{"compound": "orthorhombic Sn3Pb3C4Ge2", "space_group": "Pmm2", "system": "uniaxially strained by -3% along [100]", "method": "r²SCAN+D3(BJ)", "computed band gap [eV]": 0.0}
{"compound": "monoclinic C6H8Br2N2Ni", "space_group": "P2/c", "method": "r²SCAN+rVV10", "computed band gap [eV]": 1.1}